Calculated properties

Sc2MnCdC (space group P4/mmm, no. 123) was studied in HSE12s, where its calculated E_gap equals 0.00 eV.
Within r2SCAN+D3(BJ), AgSb2Br12 (space group P-1, no. 2) (biaxially strained by +2.4% in the (001) plane) is found to have a lattice parameter a of 6.921 Å, a unit cell dimension b of 7.209 Å, a unit cell dimension c of 11.09 Å, a crystallographic density Dx of 4.615 g/cm^3, an avg. NN distance rNN of 2.565 Å and a minimum first-shell coordination distance d_min of Br of 2.514 Å.
LaAg5Se4 (space group C2/m) (+1.6% biaxial strain in the (100) plane, other dimensions held) was studied in r2SCAN, where its strain energy equals 4.266 meV/atom and its average of the two in-plane principal stresses (tension taken as positive) equals 1.733 GPa.
Experimentally, MnTe (P63/mmc) has a Debye temperature of 166 K (calorimetric, from heat capacity at 80 to 100 K). Experimentally, MnTe (hexagonal, P63/mmc) has a longitudinal speed of sound of 3.42 km/s (82 K, in 40 kOe magnetic field) and a transverse speed of sound of 1.83 km/s (81 K, in 40 kOe magnetic field). Within r2SCAN, manganese monotelluride (MnTe) (space group I4/m, no. 87) (remark: doubtful: the cell is unstable against strain in DFT) is found to have a second-order elastic constant C44 of 17.82 GPa, a Poisson's ratio νH in the Hill approximation of 0.339, a polycrystalline longitudinal sound velocity of 3.183 km s⁻¹, a polycrystalline shear wave velocity of 1.571 km s⁻¹ and an elastic Debye temperature θD of 175.1 K.
Within r2SCAN+rVV10, Ta2GaCl6 (space group C2/m, no. 12) is found to have a ΔEf of -1.25 eV per atom.
Within r2SCAN, RbUF6 (space group R-3, no. 148) (remark: doubtful) is found to have a Voigt–Reuss–Hill shear modulus of 9.48 GPa, a Young's modulus (Voigt–Reuss–Hill average) of 23.92 GPa, a second-order elastic constant C11 of 40.87 GPa, a second-order elastic constant C12 of 12.04 GPa, a second-order elastic constant C13 of 3.18 GPa and a second-order elastic constant C33 of 34.17 GPa.
V2CrMn (space group P4/mmm, no. 123) was studied in MS-B86bl, where its mean density of states in a window of roughly ±0.2 eV centred on EF equals 0.611 states/eV per atom and its Fermi velocity averaged over the Fermi surface equals 4.345 10⁵ m/s.
AuIn2 (space group Fm-3m, no. 225) (+1.5% [111] uniaxial strain, lateral dimensions fixed) was studied in PET-MAD-S 1.6 (machine-learned potential), where its strain energy equals 1.340 meV/atom and its applied uniaxial stress (σ > 0 for tension) equals 1.194 GPa.